Computed values

Compound & System & Functional & ∫(ρ↑ − ρ↓) dV over the atom's Voronoi cell [electrons] \\
\hline
diamond cubic elemental silicon & interstitial Zr atom (Zr$_{\mathrm{i}}$), charge +2, spin 1, about C3v symmetry, nucleus: Si with 4 Si at 2.32 to 2.46 Å and 1 Zr at 2.57 Å, 2.57 Å from the atom with the most spin & r²SCAN on HSE06 geometries & 0.074 \\